rev-vdW-DF2//r²SCAN+rVV10 run on α-cristobalite SiO2(101) with 4.9 OCH3 per nm², reaction OMe* + MoOCl4 → Cl* + MoOCl3(OMe), 1.63 nm² cell (remark: r2SCAN+rVV10 missed its lab check on barriers) finished: activation energy from the adsorbed state = 1.26 eV, transition-state energy relative to the separated reactants = 0.75 eV
optB88-vdW//r²SCAN+rVV10 run on OH-terminated monoclinic HfO2(-111) (2.3 terminal and 2.3 bridging OH nm⁻²), reaction Ru(tmm)(CO)3 → Ru(tmm)(CO)2* + CO (Ru(tmm)(CO)3 = tricarbonyl(trimethylenemethane)ruthenium), 1.31 nm² cell (remark: r2SCAN+rVV10 missed its lab check on barriers) finished: activation energy from the adsorbed state = 1.40 eV, transition-state energy relative to the separated reactants = 0.50 eV
optB88-vdW//r²SCAN+rVV10 run on bare W(110), reaction MoCl5 → MoCl4* + Cl* at a full inhibitor layer of acetone (bound by acetone → C3H5O* + ½ H2; 4.7 per nm²), 1.48 nm² cell (remark: not checked against measurements; an unconfirmed saddle; the adsorbed precursor is ionized, so this holds only at about one per cell; the inhibitors move aside, over an unknown barrier) finished: activation energy from the adsorbed state = 0.53 eV
rev-vdW-DF2//r²SCAN+rVV10 run on TiN(111) covered by a complete O layer continuing the N sublattice, with H on one third of the O atoms, reaction O-H* + Ru(dmbd)(CO)3 → O-Ru(CO)3(dmbd·H)* (Ru(dmbd)(CO)3 = tricarbonyl(2,3-dimethylbutadiene)ruthenium), 0.93 nm² cell (remark: r2SCAN+rVV10 missed its lab check on barriers; crowded by its periodic images) finished: activation energy from the adsorbed state = 1.64 eV, transition-state energy relative to the separated reactants = 0.92 eV
r²SCAN+rVV10 run on amorphous Al2O3 with 7.2 OH per nm², reaction O-H* + Hf(OiPr)4 → O-Hf(OiPr)3* + iPrOH (Hf(OiPr)4 = tetraisopropoxohafnium), 2.22 nm² cell (remark: this method missed its lab check on barriers; a lower path may exist; includes a surface proton's move; one patch of a glass that a learned potential made; the slab has a lower form) finished: activation energy from the adsorbed state = 0.44 eV
r²SCAN+rVV10 run on a-Si3N4 slab terminated by NH2 (4.3 nm⁻²) and NH (4.3 nm⁻²), reaction N-H* + Al(iBu)3 → N-Al(iBu)2* + isobutane (Al(iBu)3 = triisobutylaluminium), 2.33 nm² cell (remark: this method missed its lab check on barriers; a lower path may exist; its edge-sharing tetrahedra may be unusually reactive; one patch of a glass that a learned potential made; the slab has a lower form) finished: activation energy from the adsorbed state = 1.14 eV, transition-state energy relative to the separated reactants = -0.84 eV
r²SCAN+rVV10 run on bare (0001) face of ruthenium, reaction C11H19O2* + H2O → Hthd + OH* at a full inhibitor layer of 2,2,6,6-tetramethyl-3,5-heptanedione (enol) (bound by Hthd → C11H19O2* + ½ H2; 1.9 per nm²), 1.57 nm² cell (remark: this method missed its lab check on layers' densities and losses; the reference surface relaxed to a lower form) finished: activation energy from the adsorbed state = 0.54 eV, transition-state energy relative to the separated reactants = -0.84 eV, ΔE_rxn (separated reactants → adsorbed products) = -0.90 eV, ΔE, separated reactants → separated products = 0.75 eV, by-product desorption energy = 1.65 eV
rev-vdW-DF2//r²SCAN+rVV10 run on bare TaN(100), cubic phase, distorted, reaction Mo(C6H6)2 → Mo(C6H6)* + C6H6*, 1.54 nm² cell (remark: r2SCAN+rVV10 missed its lab check on barriers; a lower, reacted state exists; a structure isn't fully relaxed; from a constrained structure, not a true saddle; its electronic state is in doubt; the ideal slab's distortion is peculiar to this cell) finished: activation energy from the adsorbed state = -0.05 eV
RPBE//r²SCAN+rVV10 run on bare (111) face of copper, reaction C8H18O3P* → C8H17* + HO3P* at a full inhibitor layer of octylphosphonic acid (bound by OctPO3H2 → PC8H18O3* + ½ H2; 5.4 per nm²), 1.48 nm² cell (remark: r2SCAN+rVV10 missed its lab check on layers' densities and losses; a higher saddle may lie on the way; a surface atom is also pulled from its site; an unconfirmed saddle; other bonds change too) finished: activation barrier = 2.45 eV
r²SCAN+rVV10 run on amorphous MoO3 with 4.1 OH per nm² (a model of molybdenum's native oxide), reaction O-H* + MoO2Cl2 → O-MoO2Cl* + HCl at a full inhibitor layer of pyridine (bound by pyridine → C5H4N* + H*; 2.0 per nm²), less one molecule per cell,, 1.46 nm² cell (remark: not checked against measurements; a lower path may exist; from a constrained structure, not a true saddle; its electronic state is in doubt; one patch of a glass that a learned potential made; the constraint may raise the top) finished: activation energy from the adsorbed state = 1.14 eV
r²SCAN+rVV10 run on Si(100)-(2×1), with one H on each dimer atom, carrying the product of Si-H* + MoO2Cl2 → Si-MoO2Cl* + HCl (with one of its O inserted into a bond of the surface), reaction MoOCl(μ-O)* + H2 → MoHCl(OH)(μ-O)*, 1.18 nm² cell (remark: not checked against measurements; a barrierless path may exist; a spin crossing wasn't calculated; its electronic state is in doubt; the path was followed in a higher electronic state; the precursor's own reaction is doubtful) finished: activation energy from the adsorbed state = 1.11 eV, largest step barrier relative to a minimum on the path = 1.77 eV
ωB97M-V//r²SCAN+rVV10 run on H-terminated Si0.5Ge0.5(100)-(2×1) (one H per dimer atom), reaction Ge-H* + SiCl4 → Ge-Cl* + SiHCl3, 1.22 nm² cell (remark: r2SCAN+rVV10 missed its lab check on barriers; one random arrangement of the alloy) finished: activation energy from the adsorbed state = 1.72 eV, transition-state energy relative to the separated reactants = 1.29 eV